Computed values

## B3NP2 (#44), under uniaxial strain of +1.5% in the [010] direction
DFT (LDA) results
ΔE vs. the undeformed cell: 3.138 meV atom⁻¹
σ (uniaxial, tension positive): 7.054 GPa

## ZnAgPO4 (#82), -1.6% (001) biaxial strain
DFT (r2SCAN) results
ΔE vs. the undeformed cell: 1.184 meV atom⁻¹
avg. in-plane stress (+ = tension): -0.822 GPa

## BiY2O2 (#139), under biaxial strain of +2.4% in the (100) plane, other dimensions fixed
DFT (PBEsol) results
remark: doubtful
ΔE vs. the undeformed cell: 10.38 meV atom⁻¹

## SnKFI2 (#11), -3% (001) biaxial strain
r2SCAN+D3(BJ) results
ΔE vs. the undeformed cell: 6.224 meV atom⁻¹
avg. in-plane stress (+ = tension): -1.109 GPa

## ordered Zn0.5Cd0.5At2 (#17), applied [010]–[001] shear of +5.4%
r2SCAN+D3(BJ) results
ΔE vs. the undeformed cell: 4.116 meV atom⁻¹
shear stress τ: 0.586 GPa

## InZr2N (#194), under biaxial strain of +1.5% in the (0001) plane, other dimensions fixed
PET-OMat-S (machine-learned potential) results
ΔE vs. the undeformed cell: 7.059 meV atom⁻¹
avg. in-plane stress (+ = tension): 4.068 GPa

## wurtzite GaP (P63mc), +3.6% biaxial strain in the (10-10) plane, other dimensions held
GFN1-xTB (tight binding) results
ΔE vs. the undeformed cell: 27.77 meV atom⁻¹
avg. in-plane stress (+ = tension): 5.029 GPa

## orthorhombic CaGeO3 perovskite, -0.75% (100) biaxial strain
r2SCAN+D3(BJ) results
ΔE vs. the undeformed cell: 1.499 meV atom⁻¹
avg. in-plane stress (+ = tension): -3.158 GPa

## In2Al4P3As3 (P3m1), -1% biaxial strain in the (0001) plane
PET-OMAD-S (machine-learned potential) results
ΔE vs. the undeformed cell: 2.086 meV atom⁻¹
avg. in-plane stress (+ = tension): -1.466 GPa

## ZnIr2V (#123), under biaxial strain of +2% in the (001) plane, other dimensions fixed
PET-OMat-S (machine-learned potential) results
ΔE vs. the undeformed cell: 16.69 meV atom⁻¹
avg. in-plane stress (+ = tension): 8.964 GPa

## K2SrSnS4 (I-42m), -4.5% biaxial strain in the (001) plane
DFT (PBEsol) results
ΔE vs. the undeformed cell: 19.42 meV atom⁻¹
avg. in-plane stress (+ = tension): -2.944 GPa

## A15 SnMo3, -1% (001) biaxial strain
CHGNet 0.3.0 (machine-learned potential) results
ΔE vs. the undeformed cell: 2.485 meV atom⁻¹
avg. in-plane stress (+ = tension): -2.378 GPa